DFT-PBEsol predicts that the (11-20) face of TiAuAl (P-6m2) (4.3 Å thick film) has a vacuum work function of 4.65 eV. WC gives a Bi dopant on a Se site (site 2 of 2) in NbSe₂ (P6₃/mmc) (1 in every 32 substituted) (remark: doubtful: the cells may differ in a second way, such as a distortion that only some of them made, so their differences needn't come from the stated change) a near-Fermi-level density of states (DOS, window half-width ≈ 0.4 eV) of 0.627 states/eV per atom. DFT-r2SCAN predicts that a neutral K vacancy (8-fold site) in K₂NaBP₂ (C2/m) (36-atom simulation cell) (remark: doubtful) has a net spin magnetic moment per cell of 0.276 μB and a largest atomic spin magnetic moment of 0.018 μB. r2SCAN+SOC gives a neutral Pd vacancy (site 2 of 5) in Y₃TaPd₁₂ (P4/mmm) (vs. pure elements, 32 atoms/cell) (remark: doubtful: it includes the strain energy of another functional's geometry) a formation energy E_f of 2.09 eV.